Simulation summary

r²SCANh run on trigonal NaLiCdO2 in No. 156, -3% biaxial strain in the (11-20) plane finished: computed band gap = 2.30 eV
r²SCAN+SOC run on tetragonal Mg2HfIn in No. 123 finished: formation energy = -0.14 eV/atom
r²SCAN+rVV10 run on trigonal Fe7Al2 in No. 164, at 6 GPa finished: volume = 11.5 Å³/atom
PET-MAD-S 1.6 (machine-learned potential) run on tetragonal Cd4SnS5 in No. 139 finished: bulk modulus = 71 GPa
PET-OMat-S (machine-learned potential) run on CaAlSi in Cmcm finished: formation energy = -0.33 eV/atom
LDA run on tetragonal TaSiP in No. 129 finished: volume = 14.7 Å³/atom
HSE06+D3 run on orthorhombic CSe in No. 62, at 1.5 GPa finished: computed band gap = 3.33 eV
GW (G0W0 from PBEsol) run on Hf2SnS2Se4 in P3m1 finished: computed smallest direct gap = 2.036 eV